First-principles data

We ran r2SCAN on HSE06 geometries on Li on Zn's site next to Na on Zn's site in wurtzite ZnO in P63mc (charge -1, spin 1/2, about C1 symmetry) and found that its sum of Li atomic spin populations is 0.00 electrons, its sum of Na atomic spin populations is 0.01 electrons, its sum of O atomic spin populations is 0.91 electrons and its sum of Zn atomic spin populations is 0.09 electrons.